Simulation summary

- Sr₃RuSb₂O₆ in P3̄m1, #164: OFR2 density of states N(E) averaged over approximately EF ± 0.4 eV 0.336 states/eV per atom